monoclinic HfO₂, N–In complex (NO–InHf), charge +3, spin 1/2, on the O site with 3 Hf at a mean 2.08 Å, about C1 symmetry / r²SCAN on HSE06 geometries / spin population summed over all Hf atoms: 0.02 electrons / spin population summed over all In atoms: 0.00 electrons / spin population summed over all N atoms: 0.64 electrons / spin population summed over all O atoms: 0.34 electrons